At the r2SCAN+rVV10 level, a surface Zr atom (bonded to 6 O; 1.7 Å below the surface's top heavy atom; one of 3 alike) of hydroxylated monoclinic ZrO2(-111), with 4.5 bridging OH per nm² shows a distance from Zr to its nearest bonded O neighbour of 1.98 Å and a largest bonded Zr–O distance of 2.32 Å.